[LAK] intermetallic YNiAl₂ (P4/mmm, #123) (remark: doubtful: it includes the strain energy of another functional's geometry): enthalpy of mixing ΔH_mix from the Pm-3m end members YAl and NiAl = 270.5 meV per atom